Compound, Space group, Case, Method, Result
hexagonal Ti7Ni3, "P6_3mc, No. 186", "(11-20)-oriented surface, NM calculation", r2SCAN meta-GGA, surface formation energy 2.01 J m⁻²
rhombohedral Cu3ScSe3, "R-3, No. 148", -, r2SCAN meta-GGA, first-step mass loss due to Se release 16.7 %
y-Y2Si2O7, -, (101)-oriented surface, r2SCAN meta-GGA, surface formation energy 1.10 J m⁻²
tetragonal Ti3WN4, "P4mm, No. 99", NM calculation, r2SCAN meta-GGA, formation enthalpy -1.45 eV per atom
α-Ga2O3, -, -, derived from DFT (r²SCAN), r²SCAN bandgap before the G₀W₀ correction 3.57 eV
monoclinic Mo9O26, "P2/c, No. 13", -, r²SCAN+U, mass density 4.24 g/cm³; energy above the lowest-energy combination of other phases -1 meV atom⁻¹
CeThN2, R-3m, -, r2SCAN meta-GGA, mass density 9.73 g/cm³; energy above the lowest-energy combination of other phases 0 meV atom⁻¹; cohesive energy per atom 6.61 eV per atom; DOS at EF 0.54 per eV per atom
rhombohedral TlGe3SbTe5, "R3m, No. 160", -, r²SCAN+rVV10, mass density 6.69 g/cm³; energy above the lowest-energy combination of other phases 26 meV atom⁻¹; cohesive energy per atom 3.10 eV per atom